Computed values

We ran r2SCAN ΔSCF on an In atom (with a share of the trapped electrons; neighbours O at 2.14, 2.21, 2.24 and 2.36 Å; nearest metal Ga at 2.80 Å; 1.82 Å from the defect) at an O vacancy (charge 0; the missing O was bonded to 1 In, 1 Ga and 1 Zn; nearest metals Ga at 1.6 Å, In at 1.8 Å, Zn at 1.9 Å, Zn at 3.1 Å and Zn at 3.1 Å) in low-density a-InGaZnO4 (ρ = 5.53 g/cm³) (remark: not checked against measurements; a learned potential made the glass; includes a lasting rearrangement of the glass) and found that its core-level In 3d binding-energy shift (relative to its element's mean in the defect-free film) is -0.40 eV.

When the Ga_In–H_i center in bixbyite In2O3 (charge +1, on the In site with 6 O at 2.13 to 2.23 Å, atom: In with 6 O at 2.16 to 2.21 Å, 2.3 Å from the defect) is calculated with PBEsol ΔSCF on r2SCAN geometries (remark: such values missed their lab check, which had only other elements), the core-level In 3d binding-energy shift (relative to the same site in the perfect crystal) is 0.54 eV and the core-level In 3d binding-energy shift (relative to the mean over In's sites in the perfect crystal) is 0.55 eV.

When an In atom (neighbours O at 2.12, 2.16, 2.21, 2.41, 2.50 and 2.55 Å; H at 1.92 Å; nearest metal Ga at 2.97 Å; 1.92 Å from the defect) at interstitial H (charge -1; as H on metal; nearest metals In at 1.9 Å, In at 2.0 Å, Ga at 2.8 Å, Ga at 3.0 Å and In at 3.3 Å) in amorphous In-Ga-Zn-O (In:Ga:Zn = 2:2:1) is calculated with LAK ΔSCF on r2SCAN geometries (remark: not checked against measurements; a learned potential made the glass; usually not the lowest form at this charge; without the cell's charged background, about 0.2 eV higher per unit of positive charge), the core-level In 3d binding-energy shift (relative to its element's mean in the defect-free film) is -0.02 eV.